Calculated properties

DD-r2SCANH with spin-orbit coupling gives MgO6Pb2U [No. 14] an offset of the lowest direct gap above the band gap computed with DD-r²SCANH of 0.03 eV.
DD-r2SCANH with spin-orbit coupling predicts that Cs2S4Zn3 [No. 72] has an offset of the lowest direct gap above the band gap computed with DD-r²SCANH of 0.00 eV.
DD-r2SCANH with spin-orbit coupling predicts that S10SbTa2 [No. 18] has an offset of the lowest direct gap above the band gap computed with DD-r²SCANH of 0.07 eV.
DD-r2SCANH with spin-orbit coupling predicts that Al4O7Pb [No. 31] has an offset of the lowest direct gap above the band gap computed with DD-r²SCANH of 0.51 eV.
DD-r2SCANH with spin-orbit coupling predicts that AlAsCdSe [No. 160] has an offset of the lowest direct gap above the band gap computed with DD-r²SCANH of 0.00 eV.
DD-r2SCANH with spin-orbit coupling predicts that Cs2KTa(O2)4 [I-42m] has an offset of the lowest direct gap above the band gap computed with DD-r²SCANH of 0.10 eV.
DD-r2SCANH with spin-orbit coupling predicts that S4SiZn2 [No. 121] has an offset of the lowest direct gap above the band gap computed with DD-r²SCANH of 0.25 eV.
DD-r2SCANH with spin-orbit coupling gives Ba3Te2O9 [R-3c] an offset of the lowest direct gap above the band gap computed with DD-r²SCANH of 0.00 eV.
DD-r2SCANH with spin-orbit coupling predicts that AlSbTeZn [No. 31] has an offset of the lowest direct gap above the band gap computed with DD-r²SCANH of 0.01 eV.
DD-r2SCANH with spin-orbit coupling predicts that Cu3S8Ta2Tl3 [No. 5] has an offset of the lowest direct gap above the band gap computed with DD-r²SCANH of 0.35 eV.
DD-r2SCANH with spin-orbit coupling gives cesium tetraperoxotantalate [No. 121] an offset of the lowest direct gap above the band gap computed with DD-r²SCANH of 0.11 eV.
DD-r2SCANH with spin-orbit coupling gives Cs2In2O16Te6 [No. 2] an offset of the lowest direct gap above the band gap computed with DD-r²SCANH of 0.07 eV.
DD-r2SCANH with spin-orbit coupling gives chalcopyrite CuGaTe2 [I-42d] an offset of the lowest direct gap above the band gap computed with DD-r²SCANH of 0.00 eV.
DD-r2SCANH with spin-orbit coupling predicts that GaSe2 [P-1] has an offset of the lowest direct gap above the band gap computed with DD-r²SCANH of 0.02 eV.
DD-r2SCANH with spin-orbit coupling predicts that GeNaO4Y [No. 62] has an offset of the lowest direct gap above the band gap computed with DD-r²SCANH of 0.14 eV.
DD-r2SCANH with spin-orbit coupling predicts that tetragonal thallium indium ditelluride has an offset of the lowest direct gap above the band gap computed with DD-r²SCANH of 0.09 eV.
DD-r2SCANH gives calcium magnesium nitride [No. 164] an offset of the lowest direct gap above the band gap computed with DD-r²SCANH of 0.00 eV.
DD-r2SCANH with spin-orbit coupling gives MgZnS2 [P-4m2] an offset of the lowest direct gap above the band gap computed with DD-r²SCANH of 0.00 eV.
DD-r2SCANH with spin-orbit coupling predicts that BaCeN2 [No. 194] has an offset of the lowest direct gap above the band gap computed with DD-r²SCANH of 0.16 eV.
DD-r2SCANH with spin-orbit coupling gives Ga2MgN4Sn [No. 31] an offset of the lowest direct gap above the band gap computed with DD-r²SCANH of 0.00 eV.
DD-r2SCANH with spin-orbit coupling predicts that ZnBe2S3 [Fdd2] has an offset of the lowest direct gap above the band gap computed with DD-r²SCANH of 0.00 eV.
DD-r2SCANH predicts that Na2Mg2Si5O13 [C2/m] has an offset of the lowest direct gap above the band gap computed with DD-r²SCANH of 0.04 eV.
DD-r2SCANH with spin-orbit coupling predicts that ordered In1.5Ga0.5O3 [No. 148] has an offset of the lowest direct gap above the band gap computed with DD-r²SCANH of 0.07 eV.
DD-r2SCANH with spin-orbit coupling predicts that In2P4SnZn [No. 82] has an offset of the lowest direct gap above the band gap computed with DD-r²SCANH of 0.00 eV.